| formula | system | theory | remark | result |
|---|---|---|---|---|
| amorphous InGaZnO4 of low density (5.53 g/cm³) | In atom (neighbours O at 2.05, 2.09, 2.13, 2.16 and 2.26 Å; nearest metal Ga at 3.25 Å; 4.47 Å from the defect) at an O vacancy (charge +1; the missing O was bonded to 2 In and 1 Ga; nearest metals Ga at 1.9 Å, In at 1.9 Å, In at 2.5 Å, Zn at 3.2 Å and In at 3.5 Å) | HSE06 on r2SCAN geometries | a learned potential made the glass; this form is never the stable one in HSE06 | s-projected atomic spin population (PAW sphere) 0.003 electrons; p-orbital spin population in the atom's PAW sphere 0.003 electrons; d spin density integrated over the atom's PAW sphere 0.001 electrons |
| low quartz (SiO₂) | oxygen-site vacancy neighboring an arsenic-on-silicon substitution, spin magnetic moments of 0 and 1 μB in charge states +1 and 0, respectively, metastable in charge state 0 | HSE06 | - | donor level (+/0) above E_v 5.13 eV; donor level (+/0) below E_c 2.70 eV |
| free-standing (101) slab of polar orthorhombic (Pca21) HfO₂ with 8 cation layers | bulk P along [001], 2 surface oxygen per face per 36 Å² cell replaced, each by 2 fluorine atoms | LDA on r2SCAN+rVV10 geometries | not checked against measurements; it may have no barrier to the lower form; only metastable | vacuum level on the side the polarization points toward minus that on the opposite side -1.47 eV |